Simulation summary

When the Fe(Al) defect in corundum (alumina) (charge +1, spin 1, about C1 symmetry, nucleus: O with 3 Al at 1.88 to 2.02 Å and 1 Fe at 1.90 Å, 1.9 Å from the atom with the most spin) is calculated with PBEsol on HSE06 geometries, the isotropic part of the ¹⁷O hyperfine tensor is -1.34 MHz, the uniaxial hyperfine constant b of the oxygen-17 nucleus (A∥ = a + 2b) is 2.81 MHz, the e²qQ/h for ¹⁷O is -3.87 MHz and the site spin magnetisation (Voronoi-cell integration) is 0.013 electrons.
When fluorine substituting for oxygen in amorphous InGaZnO4 generated with a cooling rate of 3 K/ps (at an O site originally bonded to Ga at 1.84 Å, Ga at 1.86 Å, In at 2.20 Å, Fermi level at the conduction band minimum, against ½F2 and ½O2) is calculated with DFT (r2SCAN) (remark: a learned potential made the glass; not checked against measurements; one site in one model), the E_f (q = +1) is -0.11 eV and the E_f (q = -1) is 1.46 eV.
When an isolated pair of neutral Cl and Cd atoms (lowest electronic state found, relative to the separate atoms) is calculated with scalar-relativistic ωB97M-V (remark: not checked against measurements; the basis may hold a barely bound electron too tightly), the two-body interaction energy at 0.45 Å separation is 1999.2 eV.
We ran RPBE//rev-vdW-DF2 on the reaction Al(N(CH3)2)2(Cp)* → Al(N(CH3)2)2* + (Cp)* on Al-terminated Al3Ta(110) (remark: the barrier may be too low, as DFT didn't follow the whole path) and found that its activation energy (Ea) relative to the adsorbed reactant state is 0.98 eV and its ETS relative to the gas-phase reactant is -0.05 eV.
When the reaction [C6H5N]H* + Hf(NEtMe)4 → [C6H5N]Hf(NEtMe)3* + HNEtMe (Hf(NEtMe)4 = tetrakis(ethylmethylamido)hafnium) at a full inhibitor layer of aniline (bound by aniline + OH* → C6H6N* + H2O; 4.2 per nm²) on a-HfO2 with a surface OH coverage of 6.7 per nm² (1.19 nm² cell) is calculated with r²SCAN+rVV10 (remark: not checked against measurements; a higher saddle may lie on the way; an unconfirmed saddle; crowded by its periodic images; one patch of a glass that a learned potential made), the activation energy Ea referenced to the adsorbed state is 2.32 eV.
When the reaction AlH2(MeCp)* → AlH2* + (MeCp)* on Al/Sc-terminated Al3Sc(111) is calculated with optB88-vdW//rev-vdW-DF2 (remark: this method puts whole depositions too far uphill), the energy of reaction with all species adsorbed separately is -0.91 eV.
When the recoil ejection of O from the surface of α-quartz SiO2(0001) with 9.7 geminal silanols per nm² (kick along the outward normal to the O atom, which has 2 O-Si bonds to the surface and lies 1.51 Å below the highest atom, 1.44 nm² cell at 0 K, one trajectory after a recoil of 12.93 eV) is calculated with r²SCAN molecular dynamics, the kinetic energy of O along the surface normal at t = 4.45 fs is 10.68 eV, the kinetic energy of O along the surface normal at t = 9.51 fs is 7.38 eV, the kinetic energy of O along the surface normal at t = 15.72 fs is 4.51 eV, the kinetic energy of O along the surface normal at t = 22.21 fs is 3.10 eV, the kinetic energy of O along the surface normal at t = 31.15 fs is 2.10 eV and the kinetic energy of O along the surface normal at t = 43.15 fs is 1.21 eV.
We ran DFT (r2SCAN) on the Sn(Ru) defect in ruthenium (remark: the same calculation in PBEsol missed its lab check) and found that its Ω_rel is 5.9 Å^3, its rate of change of formation energy with (001) in-plane biaxial tensile strain is -128 meV/% and its slope of defect formation energy vs. axial tensile strain, uniaxial stress in the [100] direction is -47 meV/%.
When the reaction HCl(g) → HCl(surface, split or whole) on H-terminated Si(110) (one H per top Si atom) with 4.8 HCl per nm² adsorbed (1.25 nm² cell) is calculated with r²SCAN+rVV10 (remark: this method missed its lab check on metals; a rebuilt layer, which a real surface needn't reach), the average ΔE of reaction over the coverage range from zero to the present coverage is -0.71 eV and the ΔEr averaged over the coverage interval starting at 3.2 nm⁻² and ending at this coverage is -0.86 eV.
When Ag-doped Rh Σ5 (210)[001] symmetric tilt grain boundary (fcc) (substituting for Rh 1.8 Å from the boundary plane, one solute atom per 0.81 nm²) is calculated with DFT (r2SCAN) (remark: this method missed its lab check), the solute segregation energy, referenced to a substitutional site in bulk Rh (negative values favour segregation) is -0.47 eV.
We ran DFT (r2SCAN) on niobium at the coincidence-lattice interface between Mo(110) and the Si-terminated (111) face of cubic 3C-SiC (substituting on the most compressed Mo site, one solute atom per 0.84 nm², matched at 6:5 surface cells, rotated by 19.5°, SiC strained by 2.3% and 0.2%) (remark: not checked against measurements; an idealized interface, with no sites tried inside the SiC) and found that its solute segregation energy, referenced to a substitutional site in bulk Mo (negative values favour segregation) is 0.15 eV.
When the gas-phase reaction Pd(iPr-amd)2 + H2O → Pd(OH)(iPr-amd) + HiPr-amd (iPr-amd: N,N'-diisopropylacetamidinato) is calculated with transition-state theory on ωB97M-V//PBE0-D3(BJ) (remark: not checked against measurements; the saddle lies below the separated products; the barrier from the reactants' complex may be much higher), the log10 of the effective first-order rate constant in s⁻¹ for 100 Pa of coreactant at 200 °C is -1.5, the log10 of the effective first-order rate constant in s⁻¹ for 100 Pa of coreactant at 300 °C is -0.6 and the log10 of the effective first-order rate constant in s⁻¹ for 100 Pa of coreactant at 400 °C is -0.1.
When Pca2₁ HfO2 with 6.25% In on cation sites, compensated by vacancies on 1.56% of O sites ((001) film at 0% biaxial strain, one quasi-random Hf30In2O63 cell) is calculated with DFT (PBEsol) (remark: not checked against measurements), the ⟨ε^S⟩, static relative permittivity is 22.0, the κ along the surface normal of the film (static, fixed strain) is 22.6, the ⟨ε∞⟩ is 5.10, the static dielectric tensor component ε11 at fixed strain, with 1 along the long axis a is 19.5, the ε22(0), electronic plus ionic, at fixed strain is 23.8 and the static dielectric tensor component ε33 at fixed strain, with 3 along the polar axis c is 22.6.
When an O atom (bonded to 3 Hf at 1.95 to 2.19 Å; 2.3 Å from the defect's centre; 3.9 Å into the amorphous HfO2 from the electrode's outer plane) at interstitial O (1.7 Å into the amorphous HfO2 from the electrode's outer plane) in a stack of TiN(001)/a-HfO2/TiN(001) stack is calculated with PBEsol ΔSCF on r²SCAN geometries (remark: atoms' shifts narrowly missed their lab check; one small model of the interface; the stack has a lower, rebuilt form; includes a wider rearrangement of the stack; atoms move off their sites; the shift's zero is unsure by a few tenths of an eV), the ΔEB(O 1s) relative to the mean EB 3 to 5.5 Å from the metal in amorphous HfO2 without the defect is -0.61 eV, the initial-state contribution to the O 1s core-level shift relative to the average line 3 to 5.5 Å from the metal in defect-free amorphous HfO2 is -0.72 eV and the total minus initial-state O 1s binding-energy shift, both referenced to the average 3–5.5 Å from the metal in amorphous HfO2 without the defect is 0.11 eV.
We ran RPBE on rescaled rev-vdW-DF2 geometries on Ta-substituted CoSi2(111) (Si-terminated, one Si → Ta, site depth 6.1 Å) (remark: the same calculation in rev-vdW-DF2 missed its lab check on pure metals; the thin clean slab is slightly more stable with its upper planes slid) and found that its substitution energy of Ta for Si relative to bulk Ta and bulk Si is 0.49 eV.
When the gas-phase reaction TiEtCl3 → TiCl3 + Et is calculated with PBE0-D3(BJ), the Ti-C internuclear distance to the outgoing ligand in the undissociated reactant is 2.022 angstrom, the Σ(Wiberg-Mayer bond orders) to the leaving ligand is 0.94, the relaxed force constant of the dissociating bond is 206 N/m, the Bader charge of the leaving ligand in the reactant is -0.29 e and the vertical bond dissociation energy, electronic energy only is 248 kJ mol⁻¹.
When CH2Br2⁺(g) dissociating from its rearranged geometry to CH2Br(g) and Br⁺(g) is calculated with ωB97M-V//ωB97X-D3(BJ) (remark: not checked against measurements), the D(0 K) is 4.34 eV.
When a parallel bilayer of CdI2-type PbCl2 on InSe in AbbA BcA stacking (sites lettered from the bottom, anions in capitals, strained to a common lattice) is calculated with optB86b-vdW (remark: not checked against measurements), the calculated energy band gap is 1.3 eV.
We ran r²SCAN-D4/SMD//B3LYP-D4 on Si-Sn bond breaking by OH⁻(aq) in SiGeSn modeled as a SiF3-SnH3 cluster (3 further explicit waters, etchant at 1 mol/L, associative path) (remark: this method missed its lab check; rough, as its top isn't a saddle) and found that its free energy of activation ΔG_act (25 °C, max. rise from reactants or any prior minimum) is 33.3 kJ mol⁻¹ and its log₁₀(k_TST/s⁻¹) per bond (25 °C, [etchant] = 1 M) is 7.0.
We ran r²SCAN on HSE06 geometries on N on Al's site in wurtzite AlN (space group P63mc) (charge +3, spin 1/2, about Cs symmetry, nucleus: N with 3 Al at 1.88 to 1.91 Å, with the most spin) (remark: in a test radical the isotropic part was over 25% off the all-electron value) and found that its isotropic hyperfine parameter A_iso of ¹⁴N is 47.1 MHz and its dipolar hyperfine coupling T of ¹⁴N (A∥ = A_iso + 2T) is 37.4 MHz.
We ran PBEsol ΔSCF on r²SCAN+rVV10 geometries on a C atom (in C6H15O3Si; bonded to 3 H and C; one of 3 alike) of reacted Si(OEt)4 (split into C6H15O3Si (on Mo and O) and C2H5O (on Mo)) on Mo(110), with half a layer of O in threefold hollows (2×1) (coverage 0.89 per nm²) (remark: its lab check passed, but had no case like this; other products may be lower; the hole is probably overscreened in this small cell; a charge-transfer final state, so the main line may lie higher) and found that its EB(C 1s) (EF = 0, calibrated to one experimental line) is 285.65 eV.
When gaseous Rh(thd)(CO)2 (name: dicarbonyl(2,2,6,6-tetramethyl-3,5-heptanedionato)rhodium) is calculated with ωB97M-V without VV10//ωB97X-D3(BJ) (remark: not checked against measurements), the static electronic polarizability (αxx + αyy + αzz)/3 is 31.1 Å^3.
We ran PW6B95-D3(BJ)//ωB97X-D3(BJ) on the product adduct in the gas-phase ligand-exchange reaction of SiH2I2 with AlH3 to give SiH3I and AlH2I (singlet) (remark: not checked against measurements) and found that its 298 K enthalpy referenced to the isolated reactants is -116.1 kJ mol⁻¹.
When the Ge(i) defect in germanium (in its lowest form at each charge) is calculated with hybrid DFT (HSE06), the defect relaxation volume for q = 0 is 23.6 Å^3, the biaxial strain coefficient of the defect formation energy ((001) plane, tensile positive), lowest value over all orientations, charge state 0 is -166 meV/%, the upper bound over defect orientations of the formation energy change per unit tensile biaxial strain in the (001) plane, defect charge 0 is -125 meV/%, the strain derivative of the defect formation energy for uniaxial stress along [110] (tensile strain positive), charge state 0, minimum over defect orientations is -120 meV/% and the dE_f/dε for uniaxial stress ∥ [110] (ε > 0 in tension, q = 0, max. over orientations) is -42 meV/%.
We ran r²SCAN+rVV10 on the reaction Si-O + NH3 → Si-NH2 + H-O of one molecule with one Si-O bond in OSG (SiCOH) with two methyl groups per three Si atoms (modeled as Si27C18O45H54) (at one 1.63 Å bond picked for a low transition state, with the attacked Si bonded to 4 O, and the leaving O to 2 Si at an angle of 126° to the bond) (remark: not checked against measurements; the glass is a bond-switching model) and found that its energy of the molecular precursor state relative to the gas-phase molecule plus the empty glass is -0.41 eV.
We ran DFT (r2SCAN) on an N vacancy near the interface of SiO2 on the polar faces of GaN (1.3 Å into the GaN from interface 1, the Ga face, (0001), of GaN against SiO2, at a site bonded to 4 Ga, Fermi level at the VBM of GaN, against N2 molecules) (remark: one site in one model; the defect moves or rebonds away from this site; not checked against measurements) and found that its E_f (q = +1) is 0.86 eV.
We ran DFT (r2SCAN) on silicon on Ni sites in the NiAl(110) / Ta-terminated WC-type TaN(0001) coincidence interface (one solute atom per 1.51 nm², matched at 13:20 surface cells, rotated by 16.1°, TaN strained by 1.5% and -0.6%) (remark: this method missed its lab check; an idealized interface, with no sites tried inside the TaN; the host has moments that may be an artifact; the conductor would break within itself first) and found that its effect of solute on work of separation, per solute atom, Rice-Wang (positive = cohesion-enhancing, negative = embrittling), TaN-side fracture surface carrying the solute is -0.36 eV and its solute-induced change in the work of separation per unit area, with the solute left on the TaN fracture surface is -0.04 J/m2.
We ran HSE06 (partly with r²SCAN force constants) + T-matrix and Boltzmann transport on the In(C) defect in 4H-silicon carbide (4H polytype, hexagonal (h) C site, charge +1, 2 unpaired electrons, no free-carrier scattering, averaged over directions) (remark: the same calculation in r2SCAN missed its lab check on dopants that give free carriers; the defect's scattering is probably a little low; leaves out scattering by the defect's spin or reorientation; rough, as it's largely extrapolated to long waves; from a small supercell, whose images affect the defect strongly) and found that its lattice part of the thermal conductivity at 300 K with 1 × 10²¹ defects per cm³ is 38.5 W m⁻¹ K⁻¹.
We ran rev-vdW-DF2//PBE0-D3(BJ) on the gas-phase reaction Al(CH3O)(CH3)2 → Al(CH3)2 + CH3O (remark: not checked against measurements) and found that its ΔH_rxn at 298 K is 460.8 kJ mol⁻¹.
We ran ωB97M-V//ωB97X-D3(BJ) on the gas-phase dissociation MoCl4(NCMe)⁻ → MoCl4⁻ + MeCN (NCMe: acetonitrile) (remark: not checked against measurements) and found that its D(0 K) is 0.47 eV.
When MoO2Br2 adsorbed on Cu2O(100) with 5.6 bridging OH per nm² (a model of copper's native oxide) (1.43 nm² cell, gas at 10 Pa) is calculated with transition-state theory on optB88-vdW//r²SCAN+rVV10 (remark: not checked against measurements; an electron probably moves on adsorption; its electronic state is in doubt), the log10(θ) at adsorption-desorption equilibrium for the intact molecule, 250 °C, reactions ignored is -4.0.
We ran HSE06 (relaxed in HSE06) on the O-site N dopant in a-In2O3 (at an O site originally bonded to In at 2.02 Å, In at 2.10 Å, In at 2.16 Å) (remark: a learned potential made the glass; not checked against measurements, and a related check on crystals missed; one site in one model) and found that its V_O filling energy per ½N2 (charge +2 vacant, -1 occupied, εF at the CBM, negative if energy is released) is 2.63 eV.